Simulation summary

revPBE predicts that Nb2ZrMoO8 (Pmm2) (+3% uniaxial strain along [010]) (remark: doubtful: the cells may be in different spin or electronic states, so their differences needn't come from the stated change) has an electronic DOS in a window of about ±0.4 eV centered on the Fermi energy of 0.567 states/eV per atom, a spin polarization P close to the Fermi level of -12.28 % and a highest spin moment of any atom of 1.120 Bohr magnetons.

r²SCAN+rVV10 predicts that ZrTiSn2S8 (P2/m) has an electronic DOS in a window of about ±0.4 eV centered on the Fermi energy of 0.093 states/eV per atom.

LAK gives Ti<sub>4</sub>Co<sub>7</sub>Ge<sub>3</sub>Si<sub>3</sub> (R3m, rhombohedral) (pressure: 8 GPa) an electronic DOS in a window of about ±0.4 eV centered on the Fermi energy of 0.723 states/eV per atom.

DFT (PBE) predicts that Sn3Si5 (Cm) (-2.4% uniaxial strain along [100]) (remark: doubtful) has an electronic DOS in a window of about ±0.4 eV centered on the Fermi energy of 0.104 states/eV per atom.

r²SCAN+D3(BJ) gives Hf<sub>3</sub>Zr<sub>2</sub>S<sub>5</sub>Te<sub>5</sub> (P3m1, trigonal) ((0001)-plane biaxial strain: +0.5%) (remark: doubtful) an electronic DOS in a window of about ±0.4 eV centered on the Fermi energy of 0.157 states/eV per atom.

DFT (PBE) predicts that Zr<sub>3</sub>WGe<sub>3</sub>Si<sub>5</sub> (P2, monoclinic) (shear strain of +6.75% between the [010] and [100] directions) has an electronic DOS in a window of about ±0.4 eV centered on the Fermi energy of 0.292 states/eV per atom, a ΔE vs. the undeformed cell of 22.35 meV/atom and a shear stress of 6.550 GPa.

GFN1-xTB (tight binding) predicts that Si<sub>3</sub>CGe<sub>2</sub> (Cm, monoclinic) (+2% biaxial strain in (010), no Poisson relaxation) has an electronic DOS in a window of about ±0.4 eV centered on the Fermi energy of 0.131 states/eV per atom, a ΔE vs. the undeformed cell of 10.49 meV/atom and an average in-plane stress (tensile positive) of 4.317 GPa.

PBE+D3(BJ) gives WNbS<sub>3</sub>Te (P-6m2, hexagonal) (-0.8% [11-20] uniaxial strain) an electronic DOS in a window of about ±0.4 eV centered on the Fermi energy of 0.390 states/eV per atom, a ΔE vs. the undeformed cell of 0.651 meV/atom and a uniaxial tensile stress (negative in compression) of -1.283 GPa.

DFT-LDA gives CuAl2-type CrSb<sub>2</sub> (NM calculation) an electronic DOS in a window of about ±0.4 eV centered on the Fermi energy of 1.185 states/eV per atom.

r2SCAN meta-GGA predicts that InAu<sub>3</sub>O<sub>2</sub> (Pmma, orthorhombic) has an electronic DOS in a window of about ±0.4 eV centered on the Fermi energy of 0.161 states/eV per atom.

DFT-LDA gives Na<sub>9</sub>Ga<sub>4</sub> (Cmcm, orthorhombic) (pressure: 2 GPa) (remark: doubtful) an electronic DOS in a window of about ±0.4 eV centered on the Fermi energy of 0.384 states/eV per atom.

DFT (PBE) gives Fe<sub>7</sub>Ge<sub>4</sub> (P-6m2, hexagonal) an electronic DOS in a window of about ±0.4 eV centered on the Fermi energy of 0.834 states/eV per atom, a spin polarization P close to the Fermi level of -32.42 % and a highest spin moment of any atom of 2.365 Bohr magnetons.

DFT (PBEsol) predicts that HfTa<sub>2</sub>Nb<sub>3</sub>C<sub>6</sub> (Cm, monoclinic) ((100)-plane biaxial strain: +1.5%) has an electronic DOS in a window of about ±0.4 eV centered on the Fermi energy of 0.324 states/eV per atom, a ΔE vs. the undeformed cell of 9.114 meV/atom and an average in-plane stress (tensile positive) of 8.723 GPa.

DFT (PBE) gives Ta2Mo2Ge3Si5 (Amm2) (on the lattice of V2Mo2Ge3Si5) an electronic DOS in a window of about ±0.4 eV centered on the Fermi energy of 0.269 states/eV per atom.

PBE+D3(BJ) predicts that NbWMo<sub>2</sub>S<sub>8</sub> (Imm2, orthorhombic) ((010)-plane biaxial strain: +1%) has an electronic DOS in a window of about ±0.4 eV centered on the Fermi energy of 0.227 states/eV per atom, a ΔE vs. the undeformed cell of 2.974 meV/atom and an average in-plane stress (tensile positive) of 2.648 GPa.

DFT-LDA predicts that Hf<sub>3</sub>ZrTi<sub>2</sub>N<sub>6</sub> (C2/m, monoclinic) has an electronic DOS in a window of about ±0.4 eV centered on the Fermi energy of 0.386 states/eV per atom.

DFT (PBEsol) gives MnFe<sub>2</sub>Co<sub>2</sub>Ni<sub>7</sub> (Amm2, orthorhombic) ((001)-plane biaxial strain: -1.2%) an electronic DOS in a window of about ±0.4 eV centered on the Fermi energy of 0.919 states/eV per atom, a spin polarization P close to the Fermi level of -23.46 %, a highest spin moment of any atom of 2.960 Bohr magnetons, a ΔE vs. the undeformed cell of 4.663 meV/atom and an average in-plane stress (tensile positive) of -5.887 GPa.

DFT (PBEsol) gives Pt<sub>4</sub>Se<sub>7</sub>Te (Cm, monoclinic) an electronic DOS in a window of about ±0.4 eV centered on the Fermi energy of 0.312 states/eV per atom.

DFT (PBEsol) predicts that TiSnSe4 (Imma) (-2.25% biaxial strain in the (001) plane, other dimensions held) has an electronic DOS in a window of about ±0.4 eV centered on the Fermi energy of 0.355 states/eV per atom, a ΔE vs. the undeformed cell of 8.554 meV/atom and an average in-plane stress (tensile positive) of -2.421 GPa.

DFT (PBE) predicts that GeSi<sub>11</sub>C<sub>2</sub> (R3m, rhombohedral) (+2.4% biaxial strain in (0001), no Poisson relaxation) has an electronic DOS in a window of about ±0.4 eV centered on the Fermi energy of 0.071 states/eV per atom.

DFT (PBEsol) gives HfZrTi<sub>2</sub>Se<sub>8</sub> (Pmm2, orthorhombic) ((001)-plane biaxial strain: -2%) (remark: doubtful: the average over energy may be far from the value at the Fermi level itself, and can even change the other way) an electronic DOS in a window of about ±0.4 eV centered on the Fermi energy of 0.355 states/eV per atom.

r2SCAN meta-GGA gives CoRu3Si8 (Cmmm) an electronic DOS in a window of about ±0.4 eV centered on the Fermi energy of 0.411 states/eV per atom.

DFT (PBE) predicts that TaSi<sub>2</sub>C<sub>3</sub> (P3m1, trigonal) has an electronic DOS in a window of about ±0.4 eV centered on the Fermi energy of 0.209 states/eV per atom.

DFT (PBE) gives CoPt<sub>2</sub>Ni (Cmmm, orthorhombic) ((100)-plane biaxial strain: +1.5%) (remark: not the ground state) an electronic DOS in a window of about ±0.4 eV centered on the Fermi energy of 1.525 states/eV per atom and a highest spin moment of any atom of 1.908 Bohr magnetons.

DFT-LDA gives WMo<sub>3</sub>Se<sub>3</sub>Te<sub>5</sub> (Pm, monoclinic) ((001)-plane biaxial strain: -3%) an electronic DOS in a window of about ±0.4 eV centered on the Fermi energy of 0.320 states/eV per atom.

DFT-LDA gives Si<sub>8</sub>C<sub>7</sub>Ge (Pm, monoclinic) (+2.25% [001] uniaxial strain) an electronic DOS in a window of about ±0.4 eV centered on the Fermi energy of 0.087 states/eV per atom.

rev-vdW-DF2 predicts that Ge<sub>3</sub>Bi<sub>2</sub>Te<sub>6</sub> (R3m, rhombohedral) ((0001)-plane biaxial strain: -0.5%) has an electronic DOS in a window of about ±0.4 eV centered on the Fermi energy of 0.258 states/eV per atom.

r2SCAN meta-GGA gives W<sub>3</sub>PtS<sub>2</sub>Se<sub>6</sub> (P3m1, trigonal) an electronic DOS in a window of about ±0.4 eV centered on the Fermi energy of 0.216 states/eV per atom.

DFT (PBEsol) predicts that W<sub>3</sub>VS<sub>5</sub>Se<sub>3</sub> (P3m1, trigonal) has an electronic DOS in a window of about ±0.4 eV centered on the Fermi energy of 0.190 states/eV per atom, a spin polarization P close to the Fermi level of -9.40 % and a highest spin moment of any atom of 0.848 Bohr magnetons.

DFT (PBEsol) predicts that Mo<sub>2</sub>Ni<sub>3</sub>P (P6<sub>3</sub>/mmc, hexagonal) ((10-10)-plane biaxial strain: -2.25%) has an electronic DOS in a window of about ±0.4 eV centered on the Fermi energy of 0.813 states/eV per atom and a ΔE vs. the undeformed cell of 21.07 meV/atom.

r²SCAN+rVV10 gives VW<sub>2</sub>NbS<sub>8</sub> (Pmm2, orthorhombic) (+2% [100] uniaxial strain) an electronic DOS in a window of about ±0.4 eV centered on the Fermi energy of 0.173 states/eV per atom, a spin polarization P close to the Fermi level of -35.97 % and a highest spin moment of any atom of 1.191 Bohr magnetons.

rev-vdW-DF2 gives TaWSe<sub>4</sub> (P-3m1, trigonal) an electronic DOS in a window of about ±0.4 eV centered on the Fermi energy of 0.369 states/eV per atom.